Computed values

1. H_i near the SiO2/4H-SiC(1-100) interface, 1.8 Å into the amorphous SiO2 from interface 2, bonded to 1 O at charge +1, bonded to 1 C at charge -1: r²SCAN (remark: one site in one model; shallow levels aren't counted; the H stays a proton, with its electrons on the stack's own atoms; its depth differs with its charge) thermodynamically stable charge state with EF at the 4H-SiC valence band maximum 1 e, stable charge state at the CBM of 4H-SiC -1 e